First-principles data

## Si(100)-(2×1), with one H on each dimer atom, etch step (*Si)SiBr3 → *SiBr + SiBr2(g) (SiBr2 leaving; once the site has reacted with 2 HBr), 1.18 nm² cell
HSE06-D3(BJ)//r²SCAN+rVV10 with a ωB97M-V cluster correction results
remark: r2SCAN+rVV10 missed its lab check on barriers; may include the relief of strain in an etched pit; the saddle may be that of another motion
reverse activation energy relative to the adsorbed products: 0.12 eV

## SiO₂ on (001)-oriented Si, Si dangling bond (backed by three Si, a centre of the Pb family) near the interface, 0.9 Å into the Si from interface 1, total charge +1, reaction: Si-H + H on an anion → bare Si + H2
HSE06 hybrid DFT results
remark: one path at one site in one model; the H2 is bound to the site; may include a change elsewhere in the stack; this method missed its lab check
E_TS − E_FS: 0.48 eV

## O vacancy in the vicinity of the a-InGaZnO₄/a-SiO₂ interface (model no. 2), 2.1 Å into the amorphous InGaZnO4 from interface 2, total charge 0, reaction: the O vacancy + H2 → 2 H on its cations
r2SCAN meta-GGA results
remark: one path at one site in one model; the H2 is bound to the site; not checked against measurements
E_TS − E_FS: 1.10 eV

## clean (2×2)-reconstructed InAs(111)B surface, reaction H2S(g) → SH* + H* (dissociative adsorption) at two atoms of one trimer (bare As and bare As), 1.92 nm² cell
RPBE//r²SCAN+rVV10 results
remark: r2SCAN+rVV10 missed its lab check on barriers; other bonds change too
energy barrier of the reverse step: 0.21 eV

## non-defect Ga-O bond near the interface of a-InGa₃Zn₂O₈ covered by a-HfO₂, 1.6 Å into the amorphous InGa3Zn2O8 from interface 2, total charge 0, reaction: among the atoms of Ga-O + H2, a step that breaks Ga-O, In-O, In-O, Hf-O, Hf-H and H-H and forms In-H, O-Hf and O-H
r²SCAN+rVV10 results
remark: one path at one site in one model; a more direct path may be much lower; the products have a lower arrangement; not checked against measurements
E_TS − E_FS: 0.16 eV

## •Si≡Si3 defect near the Al₂O₃/Si(001) interface, 0.9 Å into the Si from interface 1, the upper (001) face of Si against Al2O3, total charge 0, reaction: Si-H + H2O → Si-OH + H2
HSE06 hybrid DFT results
remark: one path at one site in one model; a route with other bond changes is lower; an end point may not be fully relaxed; more than one step, with one saddle converged; the path dips below its end; not checked against measurements
E_TS − E_FS: 0.91 eV

## regular Al-O bond near the interface of Al2O3 on Ga-terminated GaAs(001), 1.2 Å into the amorphous Al2O3 from interface 1, the upper cation-terminated (001) face of GaAs against Al2O3, total charge 0, reaction: Al-O + HF → Al-F + H-O
r²SCAN+rVV10 results
remark: one path at one site in one model; the bonds that change differ from those named; may include a change elsewhere in the stack; not checked against measurements
E_TS − E_FS: 1.56 eV

## C₃-back-bonded Si dangling bond near the polar-face interfaces of nitrided SiO₂ with 4H-SiC, 0.7 Å into the 4H-SiC from interface 1, the Si face, (0001), of 4H-SiC against nitrided SiO2, total charge 0, reaction: Si• + H2 → Si-H + H
RPBE results
remark: one path at one site in one model; the end was held apart, and is no minimum; a doubtful saddle; no saddle lies above both ends; the same calculation in HSE06 missed its lab check
E_TS − E_FS: 0.00 eV

## interfacial Ge dangling bond (O₂Ge back-bonds) at the Ge(001)/GeO₂ interface, structural model 2, 1.1 Å into the amorphous GeO2 from interface 1, total charge 0, reaction: Ge• + HF → Ge-F + H
r²SCAN+rVV10 results
remark: one path at one site in one model; a route with other bond changes is lower; an end point may not be fully relaxed; more than one step, with one saddle converged; not checked against measurements
E_TS − E_FS: 0.62 eV

## H-covered Si(001)-2×1, with its top layer of Ge, reaction H* + H* → H2(g) (recombinative desorption) at neighbouring atoms of two dimers in one row (Ge-H and Ge-H), 2.36 nm² cell
rev-vdW-DF2//r²SCAN+rVV10 results
remark: r2SCAN+rVV10 missed its lab check on barriers; its electronic state is in doubt
reverse activation energy from the adsorbed products: -0.05 eV

## Si dangling bond with two Si and one O back bonds near the Si(001)/HfSiO₄ interface, 0.6 Å into the Si from interface 2, the lower (001) face of Si against HfSiO4, total charge 0, reaction: Si• + H2O → Si-OH + H
LC-ωPBE results
remark: one path at one site in one model; the bonds that change differ from those named; the released atom ends up bonded, not free; the products have a lower arrangement; not checked against measurements
E_TS − E_FS: 0.90 eV

## pristine (001) facet of anatase TiO₂, etch step CF4(g) → CF3 (on 1 O and 1 Ti) + F (on 1 Ti) (CF4 breaking its C-F bond), 1.28 nm² cell
rev-vdW-DF2//r²SCAN+rVV10 results
remark: not checked against measurements; a higher saddle may lie on the way; the saddle covers only a later part of the step; the saddle covers only part of the step
E_b,rev: 3.77 eV